DFT results

r²SCAN run on (115)-oriented W2Mo surface (No. 69) finished: workfunction = 4.48 eV
r²SCAN run on (221)-oriented La3Ga surface (No. 221) finished: workfunction = 2.80 eV
r²SCAN+rVV10 run on (0001)-oriented TlBi2Se4 surface (No. 166) finished: workfunction = 5.79 eV
r²SCAN run on LiCu6Au12 (R-3), (0001) surface finished: workfunction = 4.93 eV
r²SCAN run on (102)-oriented Zr4RuPd surface (No. 123) finished: workfunction = 3.87 eV
r²SCAN run on (010)-oriented TiW3 surface (No. 71) finished: workfunction = 4.79 eV
r²SCAN run on (110)-oriented Zr2Au3Al4 surface (No. 64) finished: workfunction = 4.33 eV
r²SCAN run on (032)-oriented V2Mo13 surface (No. 2) finished: workfunction = 4.54 eV
r²SCAN run on (302)-oriented Pt3Sn2 surface (No. 62) finished: workfunction = 4.79 eV
r²SCAN+rVV10 run on (211)-oriented Ba surface (No. 229) finished: workfunction = 2.39 eV; vs experimental value: Ba (bcc (A2), Im-3m): work function = 2.56 eV (photoelectric)
r²SCAN run on (10-1)-oriented V2Cu surface (No. 11) finished: workfunction = 3.81 eV
r²SCAN run on (11-20)-oriented Mg2Rh3Bi surface (No. 164) finished: workfunction = 4.35 eV
r²SCAN run on Cu2Sb-type MnAlGe (P4/nmm), (100) surface finished: workfunction = 4.60 eV
r²SCAN run on (112)-oriented CaPtZn2 surface (No. 63) finished: workfunction = 3.45 eV
r²SCAN+D4 run on Ti2SbTe2 (R-3m), (0001) surface finished: workfunction = 4.89 eV
r²SCAN run on La5Al2 (Ibam), (130) surface finished: workfunction = 3.01 eV
r²SCAN run on (10-11)-oriented Ti2GaO surface (No. 194) finished: workfunction = 3.72 eV
r²SCAN+rVV10 run on (010)-oriented HfAsSe surface (No. 71) finished: workfunction = 4.98 eV
r²SCAN+rVV10 run on (105)-oriented Sc5As4Se surface (No. 71) finished: workfunction = 3.81 eV
r²SCAN run on (11-22)-oriented Sc3Zr2Si3 surface (No. 193) finished: workfunction = 3.62 eV
r²SCAN+rVV10 run on La3Mg2 (I4/mmm), (105) surface finished: workfunction = 3.37 eV
r²SCAN run on (010)-oriented PrSi surface (No. 62) finished: workfunction = 3.09 eV
r²SCAN+rVV10 run on Y3GaO (Pnma), (100) surface finished: workfunction = 2.75 eV
r²SCAN run on (201)-oriented Ti2Ga5 surface (No. 127) finished: workfunction = 4.11 eV